First-principles data

The (010) surface of BaPtAuBi$_{2}$ (P2$_{1}$/m, #11) (9.8-Å-thick slab) was studied in PBEsol, where its γ$_{surf}$ equals 0.64 J/m².
Within TM, the (0001) surface of Ti$_{2}$W$_{3}$ (R$\bar{3}$m, #166) (9.1-Å-thick slab) (remark: doubtful: it includes the strain energy of another functional's geometry) is found to have a γ$_{surf}$ of 3.14 J/m².
Within r²SCAN, the (010) surface of BaSrCrO$_{4}$ (P2$_{1}$/m, #11) (5.8-Å-thick slab) is found to have a γ$_{surf}$ of 0.56 J/m².
Within rev-vdW-DF2, the (100) surface of Sc$_{2}$Ru$_{3}$Al (Cmmm, #65) (10.8-Å-thick slab) (remark: doubtful: it includes the strain energy of another functional's geometry) is found to have a γ$_{surf}$ of 2.23 J/m².
The (100) surface of TiV$_{2}$WN$_{2}$ (Imm2, #44) (3.9-Å-thick slab) was studied in PBEsol, where its γ$_{surf}$ equals 2.07 J/m².
The (11$\bar{2}$0) surface of SrCaNCl (R3m, #160) (11.2-Å-thick slab) was studied in SCAN+rVV10 (remark: doubtful: it includes the strain energy of another functional's geometry), where its γ$_{surf}$ equals 1.03 J/m².
Within vdW-DF3-opt1, the (110) surface of Pt$_{4}$AuCu (P4/mmm, #123) (7.8-Å-thick slab) (remark: doubtful: it includes the strain energy of another functional's geometry) is found to have a γ$_{surf}$ of 2.05 J/m².
Within PET-OMat-S (machine-learned potential), the (11-20) surface of TaMo6 (R-3) (5.9 Å film) is found to have a γ$_{surf}$ of 2.94 J/m².
Within PBEsol, the (100) surface of Cr2MnZnF8 (C2/m) (10.2 Å film) (remark: not the ground state) is found to have a γ$_{surf}$ of 0.50 J/m².
Within rev-vdW-DF2, the (010) surface of Mg$_{2}$HgSe$_{3}$ (Cc, #9) (19.1-Å-thick slab) (remark: doubtful: it includes the strain energy of another functional's geometry) is found to have a γ$_{surf}$ of 0.44 J/m².
Within HSE06, the (110) surface of NiAu$_{3}$ (P4/mmm, #123) (8.2-Å-thick slab) (remark: doubtful: it includes the strain energy of another functional's geometry) is found to have a γ$_{surf}$ of 1.19 J/m².
The (11$\bar{2}$0) surface of Hf$_{3}$ZrC$_{2}$N$_{2}$ (R3m, #160) (4.8-Å-thick slab) was studied in r²SCAN+SOC (remark: doubtful: it includes the strain energy of another functional's geometry), where its γ$_{surf}$ equals 3.53 J/m².
Within PET-MAD-S 1.6 (machine-learned potential), the (110) surface of Hf2TaRu (P4/mmm) (11.3 Å film) is found to have a γ$_{surf}$ of 2.29 J/m².
Within HISS, the (001) surface of ZrPtSi2 (Cmcm) (3.9 Å film) (remark: doubtful: it includes the strain energy of another functional's geometry) is found to have a γ$_{surf}$ of 1.76 J/m².
The (100) surface of Ta$_{4}$Ru (I4/m, #87) (10.8-Å-thick slab) was studied in HSE12s (remark: doubtful: it includes the strain energy of another functional's geometry), where its γ$_{surf}$ equals 3.04 J/m².
Within r²SCAN+SOC, the (110) surface of MoPt$_{2}$ (Immm, #71) (9.0-Å-thick slab) (remark: doubtful: it includes the strain energy of another functional's geometry) is found to have a γ$_{surf}$ of 2.09 J/m².